Calculations on C replacing S (C$_\text{S}$) in 2H-MoS$_{2}$ with DD-RSH-CAM yield an acceptor level (0/1−) above E$_{v}$ of 0.71 eV and an acceptor level (0/1−) below E$_{c}$ of 0.76 eV.
Calculations on free-standing 1T-HfS$_{2}$ monolayer with Te at the S site with HSE06 hybrid DFT (remark: such values missed their lab check) yield a transition level (2+/0) above E$_{v}$ of 0.18 eV, a transition level (2+/0) below E$_{c}$ of 2.00 eV and an ε(+2/0) vs. vacuum of -6.88 eV.
With r2SCAN meta-GGA, we obtain for a vacant Zr site complexed with an interstitial H atom (Va$_\text{Zr}$–H$_\text{i}$) in ZrHfO$_{4}$ (Pc) (an ordered alloy, in its lowest form at each charge) (remark: not checked against measurements) a transition level (1−/3−) above E$_{v}$ of 0.82 eV, a dε(-1/-3)/dP, referenced to the VBM of 6 meV/GPa and a pressure coefficient of the (-1/-3) transition level relative to the conduction band, as depth below the CBM of 7 meV/GPa.
Calculations on an Mo atom inserted into amorphous AlN (mean over cells' lowest sites) with r2SCAN meta-GGA (remark: not checked against measurements; a learned potential made the glass) yield a transition level (4+/3+) above E$_{v}$ of 0.15 eV, a triple donor level (3+/2+) above E$_{v}$ of 0.68 eV, a double donor level (2+/1+) above E$_{v}$ of 1.02 eV and a donor level (1+/0) above E$_{v}$ of 1.59 eV.
Calculations on an interstitial C atom complexed with an interstitial H atom (C$_\text{i}$–H$_\text{i}$) in Si (net spin 0 μB at charge +1 and 1 μB at charge 0) with HSE06 hybrid DFT yield a donor level (1+/0) above E$_{v}$ of 0.58 eV and a donor level (1+/0) below E$_{c}$ of 0.56 eV.
With r2SCAN+rVV10 + spin-orbit coupling, we obtain for a vacancy of Ge in free-standing monolayer GeSe (puckered) (remark: one charge is never the lowest in HSE06 (negative U); an unsure charge correction; such values missed their lab check) a double acceptor level (1−/2−) above E$_{v}$ of 1.12 eV, a double acceptor level (1−/2−) below E$_{c}$ of 0.45 eV and an ε(-1/-2) vs. vacuum of -3.85 eV.
With r2SCAN+rVV10 + spin-orbit coupling, we obtain for free-standing 2H-MoTe$_{2}$ ML with Ti at one Mo site and an H atom adsorbed beside it (remark: the same atoms are lower as another defect; such values missed their lab check) a donor level (1+/0) above E$_{v}$ of -0.19 eV, a donor level (1+/0) below E$_{c}$ of 1.23 eV, an ε(+1/0) vs. vacuum of -5.14 eV, an acceptor level (0/1−) above E$_{v}$ of 0.38 eV, an acceptor level (0/1−) below E$_{c}$ of 0.65 eV and an ε(0/-1) vs. vacuum of -4.56 eV.
With DD-RSH-CAM, we obtain for Sr on Si's site in 4H-SiC (P63mc) (on the 2a site with 4 C neighbours at a mean 1.88 Å) a double donor level (2+/1+) above E$_{v}$ of 0.49 eV, a double donor level (2+/1+) below E$_{c}$ of 2.85 eV, a donor level (1+/0) above E$_{v}$ of 0.96 eV, a donor level (1+/0) below E$_{c}$ of 2.38 eV, an acceptor level (0/1−) above E$_{v}$ of 1.36 eV and an acceptor level (0/1−) below E$_{c}$ of 1.98 eV.